Simulation summary

With DFT (PBEsol), we obtain for diffusion of the pair of substitutional Cu and a vacancy on Ti sites along the Σ3 (111)[1-10] symmetric tilt grain boundary in rock-salt TiN (remark: not checked against measurements) an E_seg relative to the same defect in bulk TiN (negative = bound) of 0.12 eV.